DFT results

Crystal & Symmetry & System & Method & Result \\
\hline
SnHf$_3$O$_8$ & I-42m, tetragonal & - & rVV10+U & calculated band gap 3.41 eV \\
Pt3Cu & Pmmm & +2.4% uniaxial strain along [001] & DFT-PBE & density of states within about 0.2 eV of the Fermi level 1.434 states/eV per atom; mean Fermi velocity 2.641 10⁵ m/s; energy relative to the unstrained cell 3.713 meV/atom \\